Within r2SCAN, a Zn atom (with a share of the trapped electrons; neighbours O at 2.08, 2.15, 2.22 and 2.23 Å; nearest metal In at 2.56 Å; 4.61 Å from the defect) at interstitial H (charge -1; as a hydroxyl; nearest metals Ga at 2.3 Å, In at 2.4 Å, Ga at 2.4 Å, Ga at 2.6 Å and In at 3.0 Å) in amorphous InGaZnO4 (remark: such values missed their lab check; a learned potential made the glass; metals trap two of the electrons, and in HSE06 such forms are almost never as stable as charge +1; includes a lasting rearrangement of the glass) is found to have a nuclear quadrupole coupling constant C_Q of ⁶⁷Zn of -12.4 MHz and an EFG tensor asymmetry of 0.10.